## sample 3 of Si0.5Ge0.5 contacted by amorphous Ti0.50(Si,Ge)0.50 with the Si atom at site 2 of plane 2 (adjacent to 2 Ge and 2 Si) replaced by Al
r²SCAN (our DFT code, on VASP's structure) results
E_seg (bulk → site): -0.53 eV
ΔΦ_Bn: 0.210 eV

## phosphorus incorporated in the film on the silicon site surrounded by 3 titanium and 2 silicon atoms (site 1) in sample 7 of silicon contacted with amorphous Ti0.50Si0.50
HSE06 + spin-orbit coupling results
E_seg (bulk → site): -1.01 eV
ΔΦ_Bn: -0.05 eV